DFT results

diffusion of the pair of substitutional Si and a vacancy on Al sites along the (112)[1-10] symmetric tilt grain boundary in θ-CuAl2 by RPBE (remark: not checked against measurements; the defect's lowest form includes an antisite, and might come apart) -> defect segregation energy with respect to bulk CuAl<sub>2</sub> (negative = bound) -1.05 eV
ZnEt2 adsorbed on bare Re(0001), coverage 0.95 per nm², reacted: split into ZnC2H5 (on Re) and C2H5 (on Re), 1 Zn-C bond opened by r²SCAN+rVV10 -> adsorbate Bader charge (all original atoms) -0.31 e, Φ(with adsorbate) − Φ(without adsorbate) -0.75 eV
amorphous In-Zn oxide (In:Zn = 1:1), O atom (bonded to 3 In and 1 Zn; 2.55 Å from the defect) at an O vacancy (charge 0; the missing O was bonded to 1 In and 2 Zn; nearest metals Zn at 1.7 Å, In at 1.8 Å, Zn at 2.3 Å, Zn at 3.4 Å and Zn at 3.5 Å) by HSE06 on r²SCAN geometries (remark: such values missed their lab check; a learned potential made the glass; the structure isn't a minimum in HSE06) -> ¹⁷O quadrupolar coupling constant C_Q -3.66 MHz
diamond-cubic Ge (space group Fd-3m), Nb on Ge's site by DFT-HSE06 (remark: an unsure finite-size correction; unreliable, as a larger cell changes the relaxation energy greatly; this method missed its lab check on levels) -> lattice reorganization energy λ (e⁻ capture, initial q = 0) 0.11 eV, mean phonon energy of the q → q − 1 electron-capture transition with q = 0 21 meV
SiGe (F-43m) with 6.25% of the Ge atoms replaced by V (1.5×10²¹ cm⁻³), ordered alloy, neutral dopants in a periodic supercell, undoped r2SCAN lattice parameters, without SOC by DFT-r2SCAN (remark: not checked against measurements) -> ε̄_d(maj) − E<sub>V</sub> of the V d level in the conduction band, majority spin 1.30 eV, lower band edge of the majority-channel V d resonance in the conduction band with respect to the VBM 0.95 eV, top of the V d level for majority spin inside the conduction band, VBM-referenced 1.96 eV, filling of the majority-spin V d level in the conduction band 0.0 %, localization on V of the majority-spin V d level in the CB 54 %
CH<sub>3</sub>CH<sub>2</sub>OH(a) → CH<sub>3</sub>CHOH(a) + H(a) on the Mo(110) surface with a preadsorbed chlorine density of 8.9 atoms/nm², simulation cell of 1.12 nm² in the surface plane by optB88-vdW//rev-vdW-DF2 (remark: the same calculation in rev-vdW-DF2 missed its lab check on clean surfaces' barriers; the layer rearranges into a higher form than its reference, and a lower one may exist; only an estimate, as no saddle converged; it binds differently on the clean surface) -> coverage-induced shift of the transition-state energy from its clean-surface value, both relative to the gas phase 1.33 eV
one Na atom on free-standing single-layer trigonal-prismatic (1H) MoS<sub>2</sub> with one top-face S vacancy, at 6% biaxial tensile strain by RPBE on r²SCAN+rVV10 geometries (remark: the same calculation in r2SCAN+rVV10 missed its lab check) -> E<sub>ads</sub> at the most favorable site, referenced to the isolated atom, positive for binding 2.34 eV, transition-state energy relative to the isolated atom, for passage through the sheet 1.34 eV, lowest-energy-site energy with respect to an adatom on the pristine monolayer -0.61 eV, transition-state energy of through-layer migration, adatom on the pristine layer as reference 3.07 eV
single Au adatom on clean GaAs(110) by r²SCAN+rVV10 (remark: this method missed its lab check on barriers) -> hopping barrier along the easiest diffusion direction 0.143 eV, adatom migration barrier for hopping in the second most favorable direction 1.008 eV